Sr2Pd4InSi3 (strontium palladium indium silicide) (P-4m2) was studied in r2SCAN, where its theoretical band gap equals 0.00 eV.